DFT results

Task: estimate the r2SCANh result for zinc palladium tin oxide (Zn16PdSn7O32) [C2/m].
Answer: density 6.49 g cm⁻³

Q: What does r2SCAN+rVV10 give for cadmium selenide (CdSe) [P3121]?
A: The density is 6.58 g cm⁻³, the signed distance to the hull of all other phases (positive above) is 61 meV/atom and the atomisation energy per atom is 2.68 eV per atom.
Experiment gives CdSe (P63mc) a density of 5.74 g/cm³ (300 K) and a cohesive energy of 484 kJ/mol (heats of formation).

Task: estimate the r2SCAN meta-GGA result for the Fe-Co-Ni compound FeCo2Ni [P4/mmm].
Answer: density 8.81 g cm⁻³, signed distance to the hull of all other phases (positive above) 66 meV/atom, atomisation energy per atom 4.75 eV per atom and Fermi-level density of states 0.71 per eV per atom

Q: What does r2SCAN meta-GGA give for ordered Zr2W1.5Mo1.5Re [R-3m]?
A: The density is 12.03 g cm⁻³, the signed distance to the hull of all other phases (positive above) is -1 meV/atom, the atomisation energy per atom is 6.78 eV per atom and the Fermi-level density of states is 0.45 per eV per atom.

Task: estimate the r2SCAN meta-GGA result for Ni31B30 [C2/m].
Answer: density 7.14 g cm⁻³, atomisation energy per atom 5.59 eV per atom and Fermi-level density of states 0.309 per eV per atom

Q: What does r2SCAN+rVV10 give for lithium niobium sulfide (LiNb2S4) [R-3m]?
A: The density is 4.36 g cm⁻³, the signed distance to the hull of all other phases (positive above) is 28 meV/atom, the atomisation energy per atom is 5.32 eV per atom and the Fermi-level density of states is 0.39 per eV per atom.

Q: What does r2SCAN meta-GGA give for NbSeSi3Zr [Cmcm]?
A: The density is 5.63 g cm⁻³, the atomisation energy per atom is 5.57 eV per atom and the Fermi-level density of states is 0.30 per eV per atom.

Q: What does r2SCAN+rVV10 give for barium copper indium sulfide (BaCuInS3) [Cm]?
A: The density is 4.71 g cm⁻³, the signed distance to the hull of all other phases (positive above) is 73 meV/atom and the atomisation energy per atom is 4.23 eV per atom.

Task: estimate the r2SCAN meta-GGA result for copper tantalum oxide (Cu3Ta4O12) [C2/m].
Answer: density 6.68 g cm⁻³, signed distance to the hull of all other phases (positive above) 85 meV/atom and atomisation energy per atom 6.44 eV per atom

Q: What does r2SCAN meta-GGA give for Na2LiAgO2 [Ibam]?
A: The density is 4.06 g cm⁻³, the signed distance to the hull of all other phases (positive above) is 85 meV/atom and the atomisation energy per atom is 3.26 eV per atom.

Q: What does r2SCAN+rVV10 give for YSi [Fm-3m]?
A: The density is 3.95 g cm⁻³, the atomisation energy per atom is 5.10 eV per atom and the Fermi-level density of states is 0.835 per eV per atom.
When YSi (Cmcm) is measured, the density is 4.53 g/cm³ (X-ray).

Task: estimate the r2SCAN meta-GGA result for copper hafnium sulfide (CuHf4S8) [P3m1].
Answer: density 6.22 g cm⁻³, signed distance to the hull of all other phases (positive above) 44 meV/atom, atomisation energy per atom 5.70 eV per atom and Fermi-level density of states 0.36 per eV per atom